Calculations on the bcc Mo Σ13 (510)[001] symmetric tilt grain boundary containing Hf (substituting for Mo 3.0 Å from the boundary plane, one solute atom per 0.76 nm²) with r²SCAN (remark: this method missed its lab check) yield a dopant or impurity segregation energy, bulk Mo substitutional site as zero (negative if trapped) of 0.28 eV.
With r²SCAN, we obtain for Y segregant at the Al-terminated Mo(110)/α-Al$_2$O$_3$(0001) coincidence interface (substituting for Mo 0.6 Å from the interface plane, towards the Al2O3, one solute atom per 0.77 nm², matched at 11:4 surface cells, rotated by 7.1°, Al2O3 strained by 2.4% and -3.9%) (remark: not checked against measurements; an idealized interface, with no sites tried inside the Al2O3; the cell's two interfaces act on each other across the thin layer) a dopant or impurity segregation energy, bulk Mo substitutional site as zero (negative if trapped) of -3.22 eV.
Calculations on Sn at the Mo/TaN coincidence phase boundary, (110) plane of Mo against the Ta-terminated (0001) plane of WC-type TaN (one solute atom per 1.05 nm², matched at 15:14 surface cells, rotated by 0.4°, TaN strained by 1.4% and -0.7%) with r²SCAN (remark: not checked against measurements; an idealized interface, with no sites tried inside the TaN) yield a ΔE$_{seg}$ for the most stable segregation site, bulk Mo substitutional reference (negative = attractive) of -0.46 eV.
With RPBE+D4, we obtain for Cu solute at the Mo(110)∥BLG coincidence-lattice interface (one solute atom per 1.12 nm², matched at 16:22 surface cells, rotated by 6.2°, graphene strained by -0.1% and -2.6%) (remark: not checked against measurements; an idealized interface, with no sites tried inside the graphene; its dispersion energy is unsure; its electronic state is unsure) a ΔE$_{seg}$ for the most stable segregation site, bulk Mo substitutional reference (negative = attractive) of -0.78 eV.
With r²SCAN, we obtain for Ni at the Mo/TiN coincidence phase boundary, (110) plane of Mo against the N-terminated (111) plane of TiN (one solute atom per 0.98 nm², matched at 14:13 surface cells, rotated by 0.8°, TiN strained by 0.2% and -2.7%) (remark: not checked against measurements; an idealized interface, with no sites tried inside the TiN) a ΔE$_{seg}$ for the most stable segregation site, bulk Mo substitutional reference (negative = attractive) of -0.58 eV.
With GGA-PBEsol, we obtain for V segregant at the coincidence interface between Mo(110) and β-Si$_3$N$_4$(0001) (one solute atom per 1.05 nm², matched at 15:2 surface cells, rotated by 19.5°, Si3N4 strained by 3.6% and 1.5%) (remark: not checked against measurements; an idealized interface, with no sites tried inside the Si3N4) a ΔE$_{seg}$ for the most stable segregation site, bulk Mo substitutional reference (negative = attractive) of -0.25 eV.
With r²SCAN, we obtain for Fe at the coincidence interface of Mo(110) with O-terminated α-quartz SiO2(0001) (substituting for Mo 0.8 Å from the interface plane, one solute atom per 1.19 nm², matched at 17:6 surface cells, rotated by 4.7°, SiO2 strained by -0.9% and -4.3%) (remark: not checked against measurements; an idealized interface, with no sites tried inside the SiO2; the partner has distorted) a dopant or impurity segregation energy, bulk Mo substitutional site as zero (negative if trapped) of -0.26 eV.
Calculations on Zr at the coincidence boundary between Mo (110) and 3C-SiC (111) terminated by Si (one solute atom per 0.84 nm², matched at 6:5 surface cells, rotated by 19.5°, SiC strained by 2.3% and 0.2%) with r²SCAN (remark: not checked against measurements; an idealized interface, with no sites tried inside the SiC) yield a ΔE$_{seg}$ for the most stable segregation site, bulk Mo substitutional reference (negative = attractive) of -0.99 eV.
With r²SCAN, we obtain for Ge segregated to the coincidence interface between Mo(110) and body-centered cubic Ta(110) (one solute atom per 0.63 nm², matched at 9:8 surface cells, rotated by 19.5°, Ta strained by 1.1% and 1.1%) (remark: not checked against measurements; an idealized interface, with no sites tried inside the Ta; an atom of the conductor has entered the other material) a ΔE$_{seg}$ for the most stable segregation site, bulk Mo substitutional reference (negative = attractive) of -0.92 eV.